Calculated properties

We ran r²SCAN+U on Mg2SiO4 (Fddd) and found that its net magnetic moment μ is 0.00 Bohr magnetons per atom.

We ran DFT (r2SCAN) on NaGa2H7 (R-3) and found that its net magnetic moment μ is 0.00 Bohr magnetons per atom.

When (PH3S)(PH3Se) (P2_1) is calculated with r²SCAN+D4, the net magnetic moment μ is 0.00 Bohr magnetons per atom.

We ran r²SCAN+U on Co2VO4 (Cm) and found that its net magnetic moment μ is 0.57 Bohr magnetons per atom. In experiments on Co2VO4 (spinel, Fd-3m), the saturation moment per atom is 0.03 μB (4.2 K).

We ran DFT (PBE) on Rb3OCl (Pnma) and found that its net magnetic moment μ is 0.00 Bohr magnetons per atom.

When Mg2In3Br11 (R-3m) is calculated with DFT (r2SCAN), the net magnetic moment μ is 0.00 Bohr magnetons per atom.

When AgAuP3 (C2/m) is calculated with r²SCAN+rVV10, the net magnetic moment μ is 0.00 Bohr magnetons per atom.

When C11b NbSi2 is calculated with DFT (r2SCAN), the net magnetic moment μ is 0.00 Bohr magnetons per atom.

We ran r²SCAN+rVV10 on IrTe6F3 (R-3c) and found that its net magnetic moment μ is 0.00 Bohr magnetons per atom.

When Ce2AlB9 (Cmmm) is calculated with DFT (r2SCAN) (remark: the magnetic order is undecided), the net magnetic moment μ is 0.09 Bohr magnetons per atom.

When ThIr2BeSi (P4/nmm) is calculated with DFT (r2SCAN), the net magnetic moment μ is 0.00 Bohr magnetons per atom.

We ran r²SCANh on Ge2SeS3 (C2) and found that its net magnetic moment μ is 0.00 Bohr magnetons per atom.

We ran DFT (r2SCAN) on GdPt2Ga2 (P4/nmm) and found that its net magnetic moment μ is 0.00 Bohr magnetons per atom.

We ran r²SCAN+rVV10 on BaCO3 (R3m) and found that its net magnetic moment μ is 0.00 Bohr magnetons per atom.

We ran DFT (r2SCAN) on AgCa2F7 (P-1) and found that its net magnetic moment μ is 0.00 Bohr magnetons per atom.

We ran DFT (PBE) on Ti6GaSn (P-6m2) and found that its net magnetic moment μ is 0.00 Bohr magnetons per atom.

When Sc3RhPt2Al3 (P-62m) is calculated with DFT (r2SCAN), the net magnetic moment μ is 0.00 Bohr magnetons per atom.

We ran DFT (r2SCAN) on ThCo2Ge2 (I4/mmm) and found that its net magnetic moment μ is 0.35 Bohr magnetons per atom.

When RbLi2PS4 (I-42m) is calculated with HSEsol, the net magnetic moment μ is 0.00 Bohr magnetons per atom.

We ran r²SCAN+U on Sr2CrVO6 (P63mc) and found that its net magnetic moment μ is 0.00 Bohr magnetons per atom.

We ran DFT (r2SCAN) on Pb3TeO6 (C2/m) and found that its net magnetic moment μ is 0.00 Bohr magnetons per atom.

When Li2FePdO4 (P2/m) is calculated with DFT (r2SCAN), the net magnetic moment μ is 0.00 Bohr magnetons per atom.

When Na2NiIO6 (P2_1/c) is calculated with r²SCAN+U, the net magnetic moment μ is 0.30 Bohr magnetons per atom.

When GdPd3S4 (Pm-3n) is calculated with DFT (r2SCAN), the net magnetic moment μ is 0.85 Bohr magnetons per atom.

When Li3Ti4O9 (C2/m) is calculated with DFT (PBEsol), the net magnetic moment μ is 0.00 Bohr magnetons per atom.

When alpha-ZrNBr is calculated with r²SCAN+rVV10, the net magnetic moment μ is 0.00 Bohr magnetons per atom.

When Lu2WO6 (P2/c) is calculated with hybrid DFT (HSE06), the net magnetic moment μ is 0.00 Bohr magnetons per atom.

We ran DFT (r2SCAN) on Li4BrF3 (P-62c) and found that its net magnetic moment μ is 0.00 Bohr magnetons per atom.

When EuRe2B6 (Immm) is calculated with DFT (r2SCAN), the net magnetic moment μ is 0.71 Bohr magnetons per atom.

When RbKNaTe3 (Amm2) is calculated with r²SCAN+rVV10, the net magnetic moment μ is 0.00 Bohr magnetons per atom.

When Y2Rh3Sn5 (Ibam) is calculated with DFT (r2SCAN), the net magnetic moment μ is 0.00 Bohr magnetons per atom.

When FeMoBr2Cl4 (C2/c) is calculated with r²SCAN+U+rVV10, the net magnetic moment μ is 0.00 Bohr magnetons per atom.